Computed values

Task: estimate the r2SCAN+rVV10 result for antifluorite K2Te (at 300 kelvin).
Answer: force from third-order IFCs as % of that from second-order IFCs at classical thermal displacements 29, four-phonon share of heat-carrying phonon scattering in per cent 13 and percentage of lattice thermal conductivity from wave-like tunnelling 2

Task: estimate the r2SCAN+rVV10 result for CdI2-type TiTe2 (at 300 kelvin) (remark: metallic, and in good metals electrons carry most of the heat; the lattice part leaves out scattering by electrons, so may be too high).
Answer: electronic thermal conductivity at 300 K from the Wiedemann–Franz law (r2SCAN) 8.3 W/m-K, lattice thermal conductivity along the a axis 12 W/m-K, lattice thermal conductivity along the b axis 12 W/m-K and lattice thermal conductivity κl in the c direction 1.8 W/m-K

Q: What does r2SCAN+U give for Co3(BO3)2 (space group P21212, no. 18)?
A: The average on-site force constant of Co is 169 N/m, the average on-site force constant of B is 592 N/m and the average on-site force constant of O is 316 N/m.

Q: What does HSE give for C5H4O4 (space group Cmcm, no. 63)?
A: The electronic contribution to the dielectric constant is 2.40, the refractive index n is 1.55, the birefringence magnitude is 0.203, the reflectivity below the band gap is 0.047 and the αe is 9.68 Å³ per formula unit.

Q: What does r2SCAN+U give for Mn2FeGaO6 (space group P1, no. 1) (at 300 kelvin)?
A: The lattice thermal conductivity κL of an individual 100 nm crystallite along the a axis is 5.3 W/m-K, the lattice thermal conductivity along the b axis within a single 100 nm grain is 5.3 W/m-K and the lattice thermal conductivity along the c axis within a single 100 nm grain is 5.5 W/m-K.

Q: What does PBEsol + SOC give for NiSbSe (space group P213, no. 198)?
A: The λ is 0.26, the relative contribution of the three lowest phonon branches to λ is 12 %, the SC transition temperature (Tc) is 0.00 K, the anisotropic superconducting transition temperature is 0.00 K, the Sommerfeld constant γ including the electron-phonon factor (1 + λ) is 4.4 mJ/(K² mol of formula units) and the DOS at EF summed over both spin channels is 0.49 per eV per atom.

Task: estimate the r2SCAN + SOC result for electrons in Hf2Se3S (space group P-3m1) (remark: The undoped crystal's own electrons and holes change the coefficient by 10 μV/K or more up to 10¹⁸ per cm³ at 600 K and up to 10¹⁹ at 900 K, and the second set's often at heavier doping and lower temperature too. Those values hang on the gap, and on giving electrons and holes the same relaxation time. r2SCAN usually makes a gap too narrow. HSE06 gives these bands a gap of 1.05 eV).
Answer: (S²σ/τ)_max at T = 300 K 14 ×10¹⁰ W/(m K² s), (S²σ/τ)_max at T = 600 K 47 ×10¹⁰ W/(m K² s) and (S²σ/τ)_max at T = 900 K 83 ×10¹⁰ W/(m K² s)

Task: estimate the HSE06 + SOC result for conduction electrons in CaTa2O3(PO4)2 (space group C2/c, no. 15).
Answer: thermoelectric power at 900 K and a carrier density of 1e+18 cm⁻³ -770 uV/K, thermoelectric power at 900 K and a carrier density of 1e+19 cm⁻³ -572 uV/K, thermoelectric power at 900 K and a carrier density of 1e+20 cm⁻³ -373 uV/K and thermoelectric power at 900 K and a carrier density of 1e+21 cm⁻³ -177 uV/K

Task: estimate the r²SCAN result for L12 TiPd3 (space group Pm-3m) (at 300 K) (remark: metallic, and in good metals electrons carry most of the heat; the lattice part leaves out scattering by electrons, so may be too high).
Answer: Wiedemann–Franz estimate of κe at T = 300 K 57 W/m-K, κL 7.7 W/m-K, monoisotopic lattice thermal conductivity 8.0 W/m-K, phonon thermal conductivity for a grain size of 100 nm 6.3 W/m-K, lattice thermal diffusivity αL 2.9 mm²/s, isochoric heat capacity per unit volume 2.67 MJ/(m³ K) and anharmonic phonon linewidth as a percentage of phonon frequency (weighted by heat capacity) 1.3

Task: estimate the r2SCAN+rVV10 result for HfSn2F8 (space group C2/m, no. 12) (remark: has imaginary modes).
Answer: largest imaginary phonon frequency -20 cm^-1 and maximum phonon frequency 606 cm^-1

Task: estimate the r2SCAN+U result for YCr(BO3)2 (space group R-3, no. 148) (at 300 kelvin).
Answer: median phonon MFP for thermal transport 62 nm, median velocity of the phonons responsible for heat conduction 4.3 km s⁻¹ and median relaxation time τ of the heat carriers 13 ps

Task: estimate the r²SCAN result for SmAuAl (space group Pnma).
Answer: plasma frequency along the a axis 2.8 eV, b-axis plasma energy 4.2 eV and ωp (E ∥ c) 3.0 eV

Task: estimate the r2SCAN+U result for Co3B7O13I (space group R3c, no. 161) (at 300 kelvin).
Answer: κL 6.5 W/m-K, monoisotopic lattice thermal conductivity 6.5 W/m-K, phonon thermal conductivity for a grain size of 100 nm 4.2 W/m-K, lattice thermal diffusivity αL 2.7 mm²/s, isochoric heat capacity per unit volume 2.42 MJ/(m³ K) and anharmonic phonon linewidth as a percentage of phonon frequency (weighted by heat capacity) 0.92

Task: estimate the r2SCAN+U and HSE06 result for Ba4Mn3O10 (space group Cmce, no. 64).
Answer: vibrational frequency with the highest IR intensity 351 cm^-1, absolute infrared intensity of the most intense band 2829 km/mol, total infrared absorption intensity 16080 km/mol and highest longitudinal-optic (LO) polar mode frequency 752 cm^-1

Q: What does HSE give for MoO3 (space group Pnma, no. 62)?
A: The electronic contribution to the dielectric constant is 4.84, the refractive index n is 2.20, the birefringence magnitude is 0.429, the reflectivity below the band gap is 0.141 and the αe is 7.40 Å³ per formula unit.
When it is measured, the electronic permittivity is 5 (300 K, average over directions) and the refractive index is 2.3.

Q: What does r2SCAN+U give for Fe5O8 (space group C2/m, no. 12)?
A: The maximum phonon frequency is 758 cm^-1, the DOS-weighted average phonon frequency ωav is 364 cm^-1, the Debye temperature from the first moment of the phonon density of states is 699 K, the maximum phonon gap is 18 cm^-1, the zero-point energy (ZPE) is 67.7 meV per atom and the isochoric specific heat capacity (298 K) is 0.607 J g⁻¹ K⁻¹.